formula	symmetry	theory	longitudinal sound velocity v_l (polycrystalline average) [km s⁻¹]	shear-wave speed in the polycrystal [km s⁻¹]	θ_D from the elastic constants C_ij [K]
monoclinic LiNd6O4(BO3)3F2	C2/c	r2SCAN, from the elastic constants	6.01	3.22	451
orthorhombic indium telluride (In4Te3)	Pnnm	r2SCAN+rVV10, from the elastic constants	2.95	1.68	172
monoclinic tin telluride (Sn2Te5)	C2/m	r2SCAN, from the elastic constants	2.20	1.28	121
cubic lithium silver oxide (LiAg3O4)	P-43n	r2SCAN, from the elastic constants	4.80	1.80	254
orthorhombic Si2Se	Cmcm	r2SCAN, from the elastic constants	4.22	2.56	256
rhombohedral scandium chromium oxide (Sc3CrO6)	R-3	r2SCAN, from the elastic constants	8.61	4.58	675
wurtzite MgSe	-	r2SCAN+rVV10, from the elastic constants	4.71	2.26	255
hexagonal BaZrSi3O9	P-6c2	r2SCAN, from the elastic constants	6.85	3.67	503